Calculated properties

compound & case & functional & remark & energy of segregation from the centre of the film (negative if exothermic) [eV per Al] \\
\hline
freestanding (101)-oriented tetragonal HfO$_{2}$ (P42/nmc) thin film with a thickness of 6 cation layers & indexed on a 3.6 × 3.6 × 5.2 Å cell, bare, doped with 1 Al for Hf and 1 F for O per 45 Å² cell, dopants in the second cation layer & one-shot HSE06 on r²SCAN+rVV10 orbitals and geometries & the same calculation in r2SCAN+rVV10 missed its lab check; the doped film is only metastable; the doped film is only metastable with the dopants in the middle & -0.503 \\